DFT results

r2SCAN+rVV10 run on trigonal Sr3NbFe2O9 [P-3m1], v_Fe^{0} center, simulation box of 45 atoms finished: density of states within about 0.4 eV of the Fermi level = 0.037 states/eV per atom, spin polarisation near the Fermi level = 43.22 %, net spin moment of the cell = 19 μB, largest spin moment on one atom = 3.773 μB
r2SCAN meta-GGA run on rhombohedral TiCrC [R3m], v_C^{0} center, simulation box of 36 atoms finished: density of states within about 0.4 eV of the Fermi level = 0.776 states/eV per atom
HSE06 hybrid DFT run on tetragonal ZrFeNiSi2 [I-4m2] finished: density of states within about 0.4 eV of the Fermi level = 0.322 states/eV per atom
r2SCAN+rVV10 run on hexagonal Cr2MoVN4 [P-6m2], Al_Cr center, 25% Al-doped finished: density of states within about 0.4 eV of the Fermi level = 0.401 states/eV per atom
OFR2 run on hexagonal Hf3Ti3CoSb2 [P-62m] finished: density of states within about 0.4 eV of the Fermi level = 0.820 states/eV per atom
HSE06 hybrid DFT run on monoclinic Sn5Ge7 [Cm], Si_Ge center (site 2 of 7), 14.3% Si-doped finished: density of states within about 0.4 eV of the Fermi level = 0.031 states/eV per atom
rMGGAC run on tetragonal NbIr [P4/mmm], Pd_Ir center, 1/16 substitution finished: density of states within about 0.4 eV of the Fermi level = 0.753 states/eV per atom
r2SCAN meta-GGA run on rhombohedral Al4Ti3C6 [R-3m], Hf_Ti center (site 2 of 2), 1/12 substitution finished: density of states within about 0.4 eV of the Fermi level = 0.153 states/eV per atom
HISS run on hexagonal Mg15Sb [P-6m2], Ag_Mg center (site 2 of 5), 1/45 substitution finished: density of states within about 0.4 eV of the Fermi level = 0.312 states/eV per atom
r2SCAN meta-GGA run on rhombohedral W5Mo2 [R-3m], v_W^{0} center (next to 4 Mo and 4 W), simulation box of 28 atoms finished: density of states within about 0.4 eV of the Fermi level = 0.487 states/eV per atom
r2SCAN meta-GGA run on tetragonal Ag9In2Bi [P4/mmm] finished: density of states within about 0.4 eV of the Fermi level = 0.279 states/eV per atom
HSEsol run on ZrNi6Ge6 [P-31m] finished: density of states within about 0.4 eV of the Fermi level = 0.428 states/eV per atom
HSE06 hybrid DFT run on La6SnO12 [R-3] finished: density of states within about 0.4 eV of the Fermi level = 0.779 states/eV per atom
HSE06 hybrid DFT run on MgSc2Hf [P4/mmm], neutral Hf-on-Mg antisite, 48-atom cell finished: density of states within about 0.4 eV of the Fermi level = 0.784 states/eV per atom
r2SCAN-L run on rhombohedral LaIr2CoAl4 [R-3m] finished: density of states within about 0.4 eV of the Fermi level = 0.430 states/eV per atom
r2SCAN meta-GGA run on tetragonal MnGaGe [P4/nmm], Cu_Ge center, 1/8 substitution finished: density of states within about 0.4 eV of the Fermi level = 0.433 states/eV per atom, spin polarisation near the Fermi level = -21.30 %, largest spin moment on one atom = 3.511 μB
r2SCAN meta-GGA run on A15 V3Al, Cr_Al center, 1/8 substitution finished: density of states within about 0.4 eV of the Fermi level = 1.108 states/eV per atom, spin polarisation near the Fermi level = -12.84 %, net spin moment of the cell = 11.64 μB, largest spin moment on one atom = 1.615 μB
DFT (PBEsol) run on famatinite Cu3SbS4 [I-42m], Se_Sb center, 1/4 substitution finished: density of states within about 0.4 eV of the Fermi level = 0.365 states/eV per atom
optB86b-vdW run on cubic MnAl [Pm-3m] finished: density of states within about 0.4 eV of the Fermi level = 1.171 states/eV per atom, spin polarisation near the Fermi level = -56.45 %
DFT (PBEsol) run on trigonal Pd2Ge [P31m], Li_Pd center (11-fold site), 1/18 substitution finished: density of states within about 0.4 eV of the Fermi level = 0.206 states/eV per atom
DFT-LDA run on monoclinic Sn3GeSi10 [Cm] finished: density of states within about 0.4 eV of the Fermi level = 0.108 states/eV per atom
r2SCAN+rVV10 run on hexagonal VCo7 [P-6m2], Pt_Co center (site 2 of 3), 1/21 substitution (remark: doubtful) finished: density of states within about 0.4 eV of the Fermi level = 0.799 states/eV per atom, spin polarisation near the Fermi level = -61.68 %, net spin moment of the cell = 26.14 μB, largest spin moment on one atom = 1.945 μB
r2SCAN meta-GGA run on rhombohedral Sc2AlSe [R-3m] finished: density of states within about 0.4 eV of the Fermi level = 0.388 states/eV per atom
r2SCAN+SOC run on orthorhombic Zr2Zn3Al3 [Pmmm], Zn_Zr^{0} center, simulation box of 32 atoms finished: density of states within about 0.4 eV of the Fermi level = 0.313 states/eV per atom
DFT (PBEsol) run on tetragonal CaAl4 [I4/mmm] finished: density of states within about 0.4 eV of the Fermi level = 0.364 states/eV per atom
PBEsol+SOC run on MgPtAs [F-43m], neutral As-on-Pt antisite, 48-atom cell (remark: doubtful) finished: density of states within about 0.4 eV of the Fermi level = 0.370 states/eV per atom
r2SCAN meta-GGA run on triclinic ordered Sn0.4Si0.2Ge0.4 [P1], v_Si^{0} center (next to 3 Ge and 1 Sn), simulation box of 30 atoms finished: density of states within about 0.4 eV of the Fermi level = 0.176 states/eV per atom
HSEsol run on cubic BaMoO3, Te_Mo center, 1/8 substitution finished: density of states within about 0.4 eV of the Fermi level = 0.233 states/eV per atom
vdW-DF-C09 run on hexagonal Nb2Cr3Si [P63/mmc] finished: density of states within about 0.4 eV of the Fermi level = 0.608 states/eV per atom
HSE12 run on tetragonal YAu2Si2 [I4/mmm], Al_Si center, 1/10 substitution finished: density of states within about 0.4 eV of the Fermi level = 0.209 states/eV per atom
HSE06 hybrid DFT run on Y5Ni2As [Fmmm] finished: density of states within about 0.4 eV of the Fermi level = 0.638 states/eV per atom
rev-vdW-DF2 run on rhombohedral BaBiO3 [R-3], Na substituting for Ba, 1 in 6 finished: density of states within about 0.4 eV of the Fermi level = 0.148 states/eV per atom